Q: What does HSE06 (partly with r2SCAN force constants) + T-matrix and Boltzmann transport give for the Fe interstitial ($\mathrm{Fe_{i}}$) in OZn (defect conc. 1E20/cm3, q = +2, 4 unpaired e⁻, excl. free-carrier scattering) (remark: the same calculation in r2SCAN missed its lab check on dopants that give free carriers; the defect's scattering is probably a little low; leaves out scattering by the defect's spin or reorientation)?
A: The lattice thermal conductivity at 300 K (perpendicular to c) is 29.3 W/(m K) and the lattice thermal conductivity at 300 K (along c) is 26.9 W/(m K).

Q: What does DD-r2SCAN give for the C-Ti pair ($\mathrm{C_{Si}}$–$\mathrm{Ti_{Si}}$) in beta-N$_{4}$Si$_{3}$ (total magnetization (μB): 0 for q = 0, 1 for q = -1, metastable minimum for q = -1) (remark: such values missed their lab check)?
A: The relaxation energy (charge 0, from the geometry of charge -1) is 0.82 eV, the Huang Rhys factor (charge 0, from the geometry of charge -1) is 11, the effective phonon energy (charge 0, along the 0/-1 configuration coordinate) is 66 meV, the relaxation energy (charge -1, from the geometry of charge 0) is 0.81 eV, the Huang Rhys factor (charge -1, from the geometry of charge 0) is 11 and the effective phonon energy (charge -1, along the 0/-1 configuration coordinate) is 63 meV.

Task: estimate the r2SCAN+rVV10//rev-vdW-DF2 result for the reaction AlCl2I* → AlClI* + Cl* on Al-terminated Ni2Al3(10-11) (remark: this method puts whole depositions too far uphill).
Answer: reaction energy (each species adsorbed separately) 0.13 eV

Task: estimate the LDA result for (La, V):HfO$_{2}$, antipolar orthorhombic Pbca, La/(all cations) = 6.25%, V/(all cations) = 6.25% (zero stress, one Hf$_{28}$La$_{2}$V$_{2}$O$_{64}$ special quasirandom structure (SQS)) (remark: not checked against measurements).
Answer: energy relative to the polar Pca21 phase -5.9 meV per formula unit

Task: estimate the DD-RSH-CAM result for the N interstitial ($\mathrm{N_{i}}$) in trigonal Te (remark: an unsure finite-size correction; a lower state may be missing; spin-orbit coupling matters here, and is left out; this method missed its lab check).
Answer: transition level below conduction band (0/-1) 0.23 eV

Task: estimate the LAK with a full core hole on r2SCAN geometries result for an O atom (neighbours In at 2.13 Å (which has 5 O), In at 2.29 Å (5 O), In at 2.32 Å (6 O), In at 2.33 Å (5 O); 2.4 Å from the defect) at an O vacancy (charge 0; the missing O was bonded to 3 In; nearest metals In at 1.9 Å, In at 1.9 Å, In at 2.5 Å, In at 3.0 Å and Ga at 3.4 Å) in amorphous phase of In-Ga-Zn-O with 3:2:1 cation stoichiometry (remark: such values missed their lab check; a learned potential made the glass).
Answer: shift of the onset of the O K-edge absorption (relative to the same atom without the defect) -0.32 eV and shift of the centroid of the O K-edge absorption (relative to the same atom without the defect) -0.34 eV

Task: estimate the transition-state theory on HSE06//r2SCAN+rVV10 with r2SCAN+rVV10's prefactor result for a single Ag adatom on monolayer WS2 (remark: the same calculation in r2SCAN+rVV10 missed its lab check on barriers; only a scale, as the barrier is under 3 kT).
Answer: rate per path of hopping in the easiest direction (25 °C) 1.8e+11 s⁻¹, rate per path of hopping in the easiest direction (100 °C) 2.4e+11 s⁻¹, rate per path of hopping in the easiest direction (250 °C) 3.4e+11 s⁻¹ and rate per path of hopping in the easiest direction (400 °C) 4.2e+11 s⁻¹

Task: estimate the DD-PBE0 on HSE06 geometries result for the Mn-vacancy pair ($\mathrm{Mn_{Ga}}$–$\mathrm{V_{Ga}}$) in GaN (charge 0, spin 5/2, about Cs symmetry, nucleus: Ga with 4 N at 1.93 to 1.95 Å, 3.16 Å from the atom with the most spin, mean of 2 alike) (remark: may be spin-contaminated; the isotropic part lacks core polarization).
Answer: isotropic ⁶⁹Ga hyperfine coupling a 27.7 MHz and axial ⁶⁹Ga hyperfine coupling b (A∥ = a + 2b) 1.45 MHz